FeS, sheet, +0.75% uniaxial strain in its plane, at right angles to a shortest lattice vector | PBEsol | DOS within ~0.2 eV of EF 0.504 states/eV per atom | E_strained − E_unstrained 0.112 meV atom⁻¹ | uniaxial stress as force per unit width (positive for tension) 0.304 N/m
Te (Pm3̄m), initial space group R3̄m | LDA | DOS within ~0.2 eV of EF 0.536 states/eV per atom | mean carrier speed at the Fermi energy 16.42 10⁵ m/s | energy relative to the C2/m phase 0.00 meV atom⁻¹
Ge₂Ga₂Te₅ (P3̄m1) | rev-vdW-DF2 | DOS within ~0.2 eV of EF 0.384 states/eV per atom
LiMnAu2 (Fm-3m), at 2 GPa | PBE | DOS within ~0.2 eV of EF 0.445 states/eV per atom | mean carrier speed at the Fermi energy 7.932 10⁵ m/s | spin polarization around the Fermi energy -36.43 % | maximum spin magnetic moment on a single atom 4.235 Bohr magnetons
Ga2PSb (P3m1) | LDA | DOS within ~0.2 eV of EF 0.064 states/eV per atom
Ba2PdHgO4 (P4/mmm) | r2SCAN (remark: doubtful) | DOS within ~0.2 eV of EF 0.190 states/eV per atom
AlCu (P6₃/mmc), in the SnCu lattice | LDA | DOS within ~0.2 eV of EF 0.533 states/eV per atom | mean carrier speed at the Fermi energy 8.646 10⁵ m/s
Ti₂Ag (I4/mmm), (001) in-plane biaxial strain of +2% | PBEsol | DOS within ~0.2 eV of EF 0.569 states/eV per atom | mean carrier speed at the Fermi energy 3.731 10⁵ m/s | E_strained − E_unstrained 2.713 meV atom⁻¹ | mean biaxial stress (tension positive) 1.486 GPa
CeOTe (P3m1), (112̄0) in-plane biaxial strain of +0.8% | PBE (remark: doubtful) | DOS within ~0.2 eV of EF 0.730 states/eV per atom | spin polarization around the Fermi energy 30.88 %
TiMoCN (R3m) | PBE | DOS within ~0.2 eV of EF 0.394 states/eV per atom | mean carrier speed at the Fermi energy 5.218 10⁵ m/s
CsSn₂PCl₆ (P4/mmm) | PBE | DOS within ~0.2 eV of EF 1.567 states/eV per atom
Au4PbBi (F-43m), -1.6% biaxial strain in the (001) plane | PBE | DOS within ~0.2 eV of EF 0.349 states/eV per atom | mean biaxial stress (tension positive) -0.926 GPa
PtNiSi₂ (Pmc2₁), (100) in-plane biaxial strain of +3% | r2SCAN | DOS within ~0.2 eV of EF 0.275 states/eV per atom
NbMoO5 (Amm2), -1.5% uniaxial strain along [001], other dimensions held | PBEsol | DOS within ~0.2 eV of EF 0.301 states/eV per atom | spin polarization around the Fermi energy 28.79 % | maximum spin magnetic moment on a single atom 0.445 Bohr magnetons | E_strained − E_unstrained 2.960 meV atom⁻¹ | σ_uniaxial (tensile > 0) -4.007 GPa
PtIr₂Al₆ (Pmmm), (001) in-plane biaxial strain of -1% | PBE | DOS within ~0.2 eV of EF 0.381 states/eV per atom
Pb2CGe (P3m1) | r2SCAN | DOS within ~0.2 eV of EF 0.299 states/eV per atom